Calculated properties

With DFT-PBEsol, we obtain for an atomically thin sheet of Mo3WSe8 (remark: doubtful: the cell and its end members may not have kept one structure) an energy of mixing from MoSe2 and WSe2 as such sheets of -1.253 meV/atom.